According to r2SCAN+rVV10 on rescaled r2SCAN geometries, the bound B–vacancy pair, with the vacancy on the Ta site, in tantalum(III) nitride (TaN) (No. 189) (most stable of the nonequivalent Ta vacancy sites, B neighboring 2 N) (remark: not checked against measurements; includes the vacancy's move to another kind of site) has a binding energy Eb between the vacancy and the B interstitial (zero-point vibrations omitted, positive if binding is favourable) of 2.47 eV and a trapping energy of interstitial boron at the vacancy (positive if trapping is favourable, including r2SCAN zero-point energy) of 2.49 eV.
According to r2SCAN+rVV10 on rescaled r2SCAN geometries, B trapped at a vacancy in Hf (P63/mmc) (B next to 6 Hf) (remark: not checked against measurements; a site further from the vacancy may bind it more) has a binding energy Eb between the vacancy and the B interstitial (zero-point vibrations omitted, positive if binding is favourable) of -0.04 eV and a trapping energy of interstitial boron at the vacancy (positive if trapping is favourable, including r2SCAN zero-point energy) of -0.04 eV.
At the PBEsol on rescaled r2SCAN geometries level, the bound B–vacancy pair, with the vacancy on the Si site, in trimolybdenum silicide (Mo₃Si) (No. 223) (B at a site neighboring 12 Mo) (remark: not checked against measurements) shows a binding energy Eb between the vacancy and the B interstitial (zero-point vibrations omitted, positive if binding is favourable) of 5.35 eV and a trapping energy of interstitial boron at the vacancy (positive if trapping is favourable, including r2SCAN zero-point energy) of 5.42 eV.